{"compound": "gaseous RuH(PF3)⁺", "system": "triplet, cation of: hydrido(trifluorophosphine)ruthenium", "method": "B2GP-PLYP-D3(BJ)//ωB97X-D3(BJ)", "remark": "the singlet is spin-contaminated, so the true gap is probably about twice this", "electronic energy of the singlet relative to the triplet [eV]": 0.32}
{"compound": "isolated Cu⁰–Ga⁰ atom pair", "system": "lowest state identified, atoms colliding head-on, vs. initial relative kinetic energy", "method": "scalar-relativistic PBE0", "remark": "not checked against measurements", "distance of closest approach (at 1000 eV) [Å]": 0.554, "distance of closest approach (at 3000 eV) [Å]": 0.3891}
{"compound": "anatase TiO2 with 1 Zr for Ti in 8 formula units", "system": "stress-free, space group P-42m", "method": "r2SCAN+rVV10", "remark": "not checked against measurements", "mean bond length of Ti [Å]": 1.949, "shortest bond of Ti [Å]": 1.898, "effective coordination number of Ti": 5.9, "largest displacement of Ti from its ideal site [Å]": 0.08, "mean bond length of Zr [Å]": 2.060, "shortest bond of Zr [Å]": 2.036}
{"compound": "NH2 on OH/H-terminated Si(100)-(2×1), one of each per dimer, with the OH groups all on one side of the dimer row", "system": "coverage 0.85 per nm², reacted: its N on 2 Si, inserted into a surface bond, and in the surface 1 Si-Si bond opened", "method": "r2SCAN+rVV10", "remark": "not checked against measurements; electrons probably enter the slab's conduction band, so it's sensitive to the cell and method; other products may be lower", "reactive adsorption energy from the gas (negative if exothermic) [eV]": -2.41}